LaYTa2O8 (P2) (-2% biaxial strain in the (010) plane) was studied in DFT-PBEsol, where its strain energy equals 10.80 meV/atom and its mean biaxial stress (tension positive) equals -6.642 GPa.